DFT results

## Ca2LuSe2S (space group P-3m1)
DFT-r2SCAN results
ΔEf: -2.2 eV atom⁻¹

## rhombohedral CaC6
DFT-r2SCAN results
atomic volume: 10 A^3/atom

## Sn23O44 (space group C2/m)
G₀W₀@r2SCAN results
calculated G0W0 band gap to which the spectrum is shifted: 1.77 eV
calculated Eg^G₀W₀: 1.77 eV

## ZnPtO2 (space group P42/mmc), temperature: 300
Boltzmann equation in PET-MAD, on a structure that the potential relaxed and DFT didn't results
coherence fraction κC/κL at 300 K (MLIP, BTE): 0.74 %
four-phonon scattering fraction for heat-carrying phonons at 300 K (BTE, MLIP): 8.5 %
cutoff MFP giving half of the total lattice thermal conductivity at 300 K by the BTE with a machine-learned force field: 62.8 nm
lattice thermal conductivity κa at 300 K (Boltzmann transport, ML potential): 37.59 W/mK
MLIP-based phonon thermal conductivity in the b direction at 300 K from Boltzmann transport theory: 37.59 W/mK
c-axis phonon thermal conductivity κph at T = 300 K (Boltzmann transport equation, MLFF): 15.47 W/mK

## schiavinatoite (NbBO4), (112)-oriented surface
r2SCAN+rVV10 results
surface energy: 1.2 J/m^2

## Be4Co3Fe (space group Im-3m), (110)-oriented surface
DFT-r2SCAN results
surface energy: 2.5 J/m^2

## Al4GeAs2Se (space group I-4), temperature: 300
Boltzmann equation in r2SCAN results
orientationally averaged κ_lat at 300 K from r2SCAN: 35.6 W/mK
r2SCAN BTE phonon thermal conductivity κph in the direction of poorest heat conduction at 300 K: 34.87 W/mK
ratio of maximum to minimum directional lattice thermal conductivity at 300 K from the Boltzmann transport equation with the r2SCAN functional: 1.03
mean fractional phonon linewidth at T = 300 K from r²SCAN Boltzmann transport calculations: 0.51 %
proportion of κL due to wave-like phonon tunnelling at 300 K (Boltzmann equation, r2SCAN): 0.43 %

## AlIr2ReY4CaH24 (space group R3m), gap: G0W0, wavelength: 193, period: 100, width: 30, height: 150
Meep, on r2SCAN with the gap of G₀W₀@r2SCAN results
WGP extinction ratio at 193 nm: 38.1 dB
wire-grid polarizer transmittance at 193 nm: 16 %

## NbKS2 (space group P63/mmc)
DFT-r2SCAN results
calculated density: 4.05 g cm⁻³
ΔE vs. competing phases: -9 meV/atom
cohesive energy per atom: 4.70 eV atom⁻¹

## chalcopyrite BeSiP2
Boltzmann equation in r2SCAN results
proportion of κL due to wave-like phonon tunnelling at 300 K (Boltzmann equation, r2SCAN): 0.00 %
ratio of maximum to minimum directional lattice thermal conductivity at 300 K from the Boltzmann transport equation with the r2SCAN functional: 1.06
r2SCAN BTE phonon thermal conductivity κph in the direction of poorest heat conduction at 300 K: 124.00 W/mK
mean fractional phonon linewidth at T = 300 K from r²SCAN Boltzmann transport calculations: 0.20 %
orientationally averaged κ_lat at 300 K from r2SCAN: 126.34 W/mK

## BiY4CsTe4 (space group R-3m)
phonons alone in r2SCAN, at 300 K results
electron MFP at 300 K from r²SCAN: 5.1 nm

## Pt3MnO8 (space group P2/m)
Boltzmann equation in r2SCAN results
remark: without scattering by spins
ratio of maximum to minimum directional lattice thermal conductivity at 300 K from the Boltzmann transport equation with the r2SCAN functional: 3.69
r2SCAN BTE phonon thermal conductivity κph in the direction of poorest heat conduction at 300 K: 15.49 W/mK
orientationally averaged κ_lat at 300 K from r2SCAN: 32.5 W/mK